Calculations on an H atom in an interstitial position near the boundary between monoclinic HfO2(001) and amorphous SiO2 (depth of 0.5 Å in amorphous SiO2 from interface 2, 1 O neighbor(s) in charge state +1, 2 Hf neighbor(s) in charge state -1) with HSE (remark: one site in one model; a metastable level; the H stays a proton, with its electrons on the stack's own atoms; this method missed its lab check) yield a defect level (+1/0) measured from the valence band edge of monoclinic HfO2 of 5.01 eV, an energy of the monoclinic HfO2 CBM above the (+1/0) defect transition level of 0.68 eV, a (+1/0) charge transition level above the a-SiO2 VBM of 5.62 eV, a (+1/0) charge transition level below the CBM of amorphous SiO2 of 1.85 eV, a defect level (0/-1) measured from the valence band edge of monoclinic HfO2 of 3.34 eV and an energy of the monoclinic HfO2 CBM above the (0/-1) defect transition level of 2.34 eV.